Simulation summary

crystal & case & functional & remark & result \\
\hline
the 180° domain wall on (11-20) in wurtzite Al0.667Yb0.333N & the armchair inversion boundary, one random arrangement of 240 sites & LDA on r²SCAN+rVV10 geometries & not checked against measurements; the path didn't fully converge & average domain wall migration barrier per unit area for a one-step advance of a flat wall 157 mJ/m² \\
180° domain wall on the (010) plane of Pca2_1 Hf0.964Y0.018Nb0.018O2 & opposite tetragonal pattern on the two sides, polar layers in registry, local Pbca structure, one random alloy configuration, 168-site supercell & r²SCAN on r²SCAN+rVV10 geometries & not checked against measurements; its three steps pass no Y & mean barrier for the wall to move one step, held flat (with oxygen crossing the cation plane) 283 mJ/m² \\
the 180° domain wall on (10-10) in wurtzite Al0.574Mg0.213Zr0.213N & the zigzag inversion boundary IDB*, one random arrangement of 216 sites & r²SCAN+rVV10 & not checked against measurements; the path didn't fully converge & average domain wall migration barrier per unit area for a one-step advance of a flat wall 230 mJ/m² \\
180° DW on (10-10) in wurtzite-type Al0.833Mg0.083Zr0.083N & IDB* boundary (zigzag), random-alloy model with 216 sites, one configuration only & r²SCAN+rVV10 & not checked against measurements; the path didn't fully converge & average domain wall migration barrier per unit area for a one-step advance of a flat wall 354 mJ/m² \\
the 180° domain wall on (10-10) in wurtzite Al0.833Mg0.083Hf0.083N & the zigzag inversion boundary IDB*, one random arrangement of 216 sites & PBEsol on r²SCAN+rVV10 geometries & not checked against measurements; the path didn't fully converge & average domain wall migration barrier per unit area for a one-step advance of a flat wall 328 mJ/m² \\
the 180° domain wall on (10-10) in wurtzite Al0.574Zn0.213Ti0.213N & the zigzag inversion boundary IDB*, one random arrangement of 216 sites & PBEsol on r²SCAN+rVV10 geometries & not checked against measurements; the path didn't fully converge & average domain wall migration barrier per unit area for a one-step advance of a flat wall 294 mJ/m² \\
180-degree domain wall lying in the (100) plane of tetragonal Pb0.833Ca0.167TiO3 & single random configuration of 180 sites & HSE06 on r²SCAN+rVV10 geometries & not checked against measurements; may not be converged with the cell's length & average domain wall migration barrier per unit area for a one-step advance of a flat wall 206 mJ/m² \\
180° DW on (10-10) in wurtzite-type Ga0.750Sc0.250N & IDB* boundary (zigzag), random-alloy model with 216 sites, one configuration only & r²SCAN on r²SCAN+rVV10 geometries & not checked against measurements; the path didn't fully converge & average domain wall migration barrier per unit area for a one-step advance of a flat wall 382 mJ/m² \\
180° DW on (11-20) in wurtzite-type Al0.833Gd0.167N & armchair inversion domain wall, one random 240-site supercell & r²SCAN+rVV10 & not checked against measurements; the path didn't fully converge & average domain wall migration barrier per unit area for a one-step advance of a flat wall 245 mJ/m² \\
180° domain wall on the (010) plane of Pca2_1 Hf0.929La0.036Ta0.036O2 & opposite tetragonal pattern on the two sides, polar layers in registry, local Pbca structure, one random alloy configuration, 168-site supercell & PBEsol on r²SCAN+rVV10 geometries & not checked against measurements; its three steps pass no Ta & mean barrier for the wall to move one step, held flat (with oxygen crossing the cation plane) 280 mJ/m² \\